Q: What does r2SCAN+rVV10 give for the 180° DW on (010) in o-HfO2 (Pca21) (with the tetragonal pattern reversed and the polar layers shifted by half a cell, at -1% biaxial strain across the polar axis) (remark: not checked against measurements)?
A: The difference in polarization between the two sides of the wall, O staying in its cation tetrahedron is 114.3 μC cm⁻² and the interfacial expansion normal to the DW is 5 pm.

Task: estimate the r²SCAN result for the 180° DW on (010) in o-ZrO2 (Pca21) (locally Pbca wall with reversed tetragonal pattern and polar layers in register, biaxial strain -3% across the polar axis) (remark: not checked against measurements).
Answer: change in P across the wall, with O moving through the cation plane 128.5 μC cm⁻²